First-principles data

According to SCAN, Ca2LaAl9 (R-3m, no. 166) has an electronic density of states near the Fermi level (within about 0.4 eV) of 0.429 states/eV per atom.
According to SCAN, Sr2NiCuP2 (Amm2) (remark: doubtful) has an electronic density of states near the Fermi level (within about 0.4 eV) of 0.372 states/eV per atom.
According to PBEsol, Gd6Ga2CO (Fm-3m, no. 225) has an electronic density of states near the Fermi level (within about 0.4 eV) of 0.810 states/eV per atom, a spin polarization ratio near the Fermi energy of -52.52 %, a modulus of rigidity (Hill average) of 55.19 GPa, a modulus of elasticity (Hill average) of 135.4 GPa, a highest zone-center phonon frequency of the computed cell of 469.1 cm-1 and a largest atomic spin magnetic moment of 6.932 Bohr magnetons.
According to PBEsol, Ba2Sb (I4/mmm) (remark: doubtful) has an electronic density of states near the Fermi level (within about 0.4 eV) of 0.745 states/eV per atom.